Simulation summary

clean Al(111) surface, Mo atom (bonded to 2 O and 2 Cl, and to 2 Al of the surface) of intact adsorbed MoO2Cl2, adsorbate coverage of 0.91 per nm² | r²SCAN+rVV10 (remark: partly dissociated, with a bond stretched by over 18%; at best metastable, as a reacted form is lower) | shortest bond length Mo-O: 1.84 Å | longest bond length Mo-O: 1.86 Å | shortest bond length Mo-Cl: 2.60 Å | longest bond length Mo-Cl: 2.69 Å | shortest bond length Mo-Al (to the surface): 2.48 Å | longest bond length Mo-Al (to the surface): 3.15 Å
O-vacancy defect near the interface of an amorphous Al2O3 film on amorphous SiO2, 6.1 Å into the amorphous SiO2 from interface 1, total charge 0, reaction: among the atoms of Si-Si + H2, a step that breaks H-H and forms Si-H and Si-H | HSE06 (remark: one path at one site in one model; a more direct path may be much lower; may include a change elsewhere in the stack; not checked against measurements) | forward barrier: 1.02 eV | reverse barrier: 4.02 eV
zinc-blende SiC, vanadium substituting for Si, q = +1, n_def = 1 × 10²⁰ cm⁻³, no scattering by free carriers | HSE06 (partly with r²SCAN force constants) + T-matrix and Boltzmann transport (remark: the same calculation in r2SCAN missed its lab check on dopants that give free carriers; the defect's scattering is probably a little low; may not be converged in the phonon mesh; from a small supercell, whose images affect the defect strongly) | lattice thermal conductivity at 300 K (free paths limited by boundaries to 20 nm): 31.8 W/(m K) | lattice thermal conductivity at 300 K (free paths limited by boundaries to 100 nm): 74.2 W/(m K) | lattice thermal conductivity at 300 K (free paths limited by boundaries to 1000 nm): 145 W/(m K)
CH2C(O)CHC(CH)O(ads) on I-precovered Rh(111) with an I areal density of 3.0 × 10^14 cm⁻², slab area 1.01 × 10⁻¹⁴ cm² per cell | optB88-vdW//rev-vdW-DF2 (remark: the same calculation in rev-vdW-DF2 missed its lab check on clean surfaces) | formation energy (against CH4(g), H2O(g) and H2(g)): 5.55 eV | change in adsorption energy from the clean surface (positive if weaker): 0.08 eV
OH-covered Cu2O(100) (5.6 bridging OH per nm²), a model for native Cu oxide, reaction MoOF4 → MoOF3* + F*, 1.43 nm² of surface per supercell | r²SCAN+rVV10 | Mo-O distance at the transition state (a bond that the reaction forms): 2.12 Å | F-Cu distance at the transition state (a bond that the reaction forms): 2.09 Å | Mo-F distance at the transition state (a bond that the reaction breaks): 2.96 Å | lower bound on the transition state's imaginary frequency: 95 cm-1
alpha-quartz SiO2, complex formed by C substituting for O and an interstitial H atom, spin magnetic moments of 0 and 1 μB in charge states +1 and 0, respectively | HISS + one-dimensional multiphonon theory with HSE06 coupling (remark: such values missed their lab check badly, and real capture can be far faster) | direct multiphonon capture cross-section at 300 K (hole capture at charge 0): 1.6e-18 cm²
perovskite-type PbZrO3, fully optimized at 0 GPa, space group R3c, pseudocubic axes chosen so that a ≤ b ≤ c | PBEsol on r²SCAN+rVV10 geometries (remark: this method missed its lab check) | optical permittivity along a: 6.25 | optical permittivity along b: 6.25 | optical permittivity along c: 6.24
diamond cubic Si, complex formed by a substitutional Al dopant and an interstitial Cr atom, charge 0, spin 5/2, about C3v symmetry, nucleus: Si with 4 Si at 2.32 to 2.36 Å, 4.83 Å from the atom with the most spin, mean of 3 alike | PBEsol on HSE06 geometries (remark: the isotropic part lacks core polarization) | isotropic ²⁹Si hyperfine coupling a: -5.93 MHz | axial ²⁹Si hyperfine coupling b (A∥ = a + 2b): -0.55 MHz
sinoite (Si2N2O), complex formed by a vacant O site and an interstitial H atom, charge +1, Cs symmetry, local vibrational mode: the 2nd highest of 2, a bend or wag of H across its bonds to Si and Si, in a phonon gap | RPBE at r²SCAN's lattice (remark: its lab check passed, but had no case like this; the H fills the vacancy) | harmonic wavenumber: 805 cm-1
VSi2 (P6_222), randomly distributed O interstitials, c = 3.2/100 per lattice site, no phonons, direction-averaged | PBEsol + Kubo-Greenwood (remark: not checked against measurements; the host has few or slow carriers, so it may be off severalfold; the interstitials may not be on their most stable site; another site could change it twofold or more) | residual resistivity: 135 μΩ cm | residual resistivity per defect concentration: 43 μΩ cm per % of sites
the aqueous equilibrium [Mn(NH3)5(H2O)]²⁺ + NH3 ⇌ [Mn(NH3)6]²⁺ + H2O | ωB97M-V/SMD//B3LYP-D4 with no outer waters (remark: this method missed its lab check; the method's mean absolute error on like measurements is 8.1 log units) | log10 of the binding constant at 25 °C: 1.0 | standard Gibbs energy of reaction at 25 °C: -5.9 kJ/mol
LaB2C2 (P4/mbm), DFT-r2SCAN optimised crystal structure | r2SCAN | mean Fermi velocity: 7.78 ×10⁵ m/s
ZB InP, interstitial H atom, ground-state structure at each charge state q | HSE06 | relaxation volume (charge +1, Fermi level at the valence band top): 14.3 Å³ | relaxation volume (charge +1, Fermi level at the conduction band bottom): 28.4 Å³ | slope of the formation energy with tensile biaxial strain in the (001) plane (charge +1, Fermi level at the valence band top): -57 meV/% | slope of the formation energy with tensile strain under uniaxial stress along [110] (charge +1, Fermi level at the valence band top, minimum over orientations): -39 meV/% | slope of the formation energy with tensile strain under uniaxial stress along [110] (charge +1, Fermi level at the valence band top, maximum over orientations): -17 meV/%
clean (100) facet of TiN, ordered monolayer of the carboxylic acid C7H6O2 (R-COOH → RCOO* + ½ H2, R = phenyl), surface density 3.74 molecules per nm², 1 in each cell | BEEF-vdW on rev-vdW-DF2 geometries (remark: not checked against measurements) | reaction energy per molecule (from the uncoated surface and the gas, negative if favourable): -2.34 eV | work function of the uncoated surface: 3.15 eV
gas-phase reaction Ru(EtCp)Et(CO)2 → Ru(EtCp)H(CO)2 + C2H4 | PBE0-D3(BJ) (remark: not checked against measurements) | reaction enthalpy at 298 K: 71.4 kJ/mol | reaction entropy at 298 K and 1 bar: 163 J/(mol K)
gas-phase reaction [Ga(iPr)3]2 → 2 Ga(iPr)3 | ωB97M(2)//PBE0-D3(BJ) (remark: the dimer is a loose pair) | dissociation enthalpy at 298 K: 30.1 kJ/mol
an isolated pair of neutral Co and Pt atoms, lowest electronic state found, spin-unrestricted | scalar-relativistic r²SCAN | net number of unpaired spins (1.5 Å apart): 3 | net number of unpaired spins (1.6 Å apart): 3 | net number of unpaired spins (1.8 Å apart): 3 | net number of unpaired spins (2 Å apart): 3
clean Cu(111) surface, (cyclopentadienyl)tris(dimethylamido)hafnium adsorbed on a full inhibitor layer of methanesulfonic acid (bound by MeSO3H → CH3SO3* + ½ H2; 5.4 per nm²), less one molecule per cell,, 1.48 nm² of surface per supercell | r²SCAN+rVV10 (remark: the reference layer relaxed to a lower form) | shortest distance from the molecule's H to an inhibitor's O: 2.33 Å | height of the precursor's Hf above the undisturbed layer's top heavy atom: 3.1 Å | net Bader charge of the adsorbed molecule: 0.08 e
amorphous InGaZnO4 of low density (5.53 g/cm³), O atom (bonded to 3 In; to 3 In and 1 Zn without the defect; 3.10 Å from the defect) at an O vacancy holding one H (charge -1; as H on metal; the missing O was bonded to 1 In and 2 Zn; nearest metals Zn at 1.2 Å, In at 1.9 Å, Zn at 2.1 Å, Ga at 3.1 Å and Zn at 3.7 Å) | HSE06 on r²SCAN geometries (remark: such values missed their lab check; a learned potential made the glass; metals trap two of the electrons, and in HSE06 such forms are almost never as stable as charge +1; includes a lasting rearrangement of the glass; the sign means little, as η is near 1) | quadrupole coupling C_Q of ¹⁷O: 4.69 MHz
an isolated pair of neutral Fe and Ge atoms, lowest electronic state found, classical scattering by the repulsive part of the potential, by centre-of-mass energy | scalar-relativistic ωB97M-V (remark: not checked against measurements) | momentum-transfer cross section (at 100 eV): 3.61 Å² | momentum-transfer cross section (at 300 eV): 2.25 Å² | momentum-transfer cross section (at 1000 eV): 1.17 Å² | momentum-transfer cross section (at 3000 eV): 0.594 Å²
gas-phase dissociation Mo(EtCp)2H → Mo(EtCp)2 + H | ωB97M-V//ωB97X-D3(BJ) (remark: not checked against measurements) | bond dissociation energy at 0 K: 2.64 eV
β-Si3N4, Os substituting for Si, spin magnetic moments of 2 and 1 μB in charge states -4 and -5, respectively, metastable in charge state -4 | HISS (remark: one charge is never the lowest (negative U); an unsure charge correction) | mass-weighted displacement ΔQ between the charge states (-4/-5): 1.60 amu^½ Å | largest displacement of an atom between the charge states (-4/-5): 0.10 Å
process e⁻ + MgCl(OH) → MgCl + OH⁻ (dissociative attachment, gas phase) | r²SCAN-D4//ωB97X-D3(BJ) (remark: not checked against measurements) | thermochemical threshold energy at 0 K: 2.83 eV
amorphous mixed oxide of indium, gallium and zinc in the atomic proportions 4:2:3, In atom (bonded to 5 O; to 6 O without the defect; 3.95 Å from the defect) at interstitial H (charge -1; as H on metal; nearest metals Zn at 1.6 Å, Zn at 2.0 Å, Ga at 2.5 Å, In at 3.2 Å and In at 3.2 Å) | r2SCAN (remark: not checked against measurements; a learned potential made the glass; usually not the lowest form at this charge; without the cell's charged background, about 0.2 eV higher per unit of positive charge; with the core hole its sign may differ) | initial-state In 1s binding-energy shift (relative to its element's mean in the defect-free film): -0.02 eV | initial-state In 1s binding-energy shift (relative to the same atom without the defect): -0.04 eV